With r²SCAN+rVV10, we obtain for a surface Pd atom (bonded to 9 Pd, and to Ga of the adsorbate; level with the adsorbate-free surface's top heavy atom; one of 3 alike) beside reacted GaEt3 (split into C2H5Ga (on Pd) and 2 × C2H5 (on Pd)) on adsorbate-free Pd (111) facet (coverage 0.95 per nm²) (remark: other products may be lower) a shortest Pd–Pd bond of 2.72 angstrom, a maximum Pd–Pd bond length of 2.82 angstrom and a substrate–adsorbate bond distance d(Pd–Ga) of 2.42 angstrom.